When TlCu3O2 (P-3m1) is calculated with MACE-MPA-0 (machine-learned potential), the compression modulus is 24 GPa.